First-principles data

| Crystal | Symmetry | Theory | Volume [Å³ per atom] |
|---|---|---|---|
| ClN2Sr2 | C2/c, no. 15 | GGA-PBEsol | 19 |
| AgLaSe3Sr | P21/m, no. 11 | r²SCAN | 28 |